Task: estimate the HSE06 ΔSCF on r²SCAN+rVV10 geometries result for a surface Hf atom (bonded to 6 O; 1.7 Å below the adsorbate-free surface's top heavy atom) beside intact adsorbed Cl2 on HfO2(001) (monoclinic, aminated, 3.8 bridging NH2 + 3.8 bridging OH per nm²) (surface coverage 0.95 nm⁻²) (remark: its lab check passed, but had no case like this; the surface is metastable, as it has a lower form; at best metastable, as a reacted form is lower; a bond of the surface opens; less sure for a transition metal in a compound).
Answer: core-level Hf 4f7/2 binding-energy shift (relative to the substrate's own line) 0.10 eV